Calculated properties

near-interface V_O, monoclinic HfO2(001) on amorphous SiO2 (3.4 Å into the monoclinic HfO2 from interface 1, at a site bonded to 3 Hf) was studied in HSE06 (remark: one site in one model; a metastable level; the defect moves or rebonds away from this site; a nearby site is lower; a lower state of another sort isn't counted; this method missed its lab check; includes rebonding), where its vertical level above the valence band of monoclinic HfO2, charge +2 to +1 equals 5.33 eV, its vertical level above the valence band of monoclinic HfO2, charge +1 to +2 equals 2.31 eV and its configuration-coordinate difference ΔQ between the +2 and +1 charge states equals 11.4 amu^½ Å.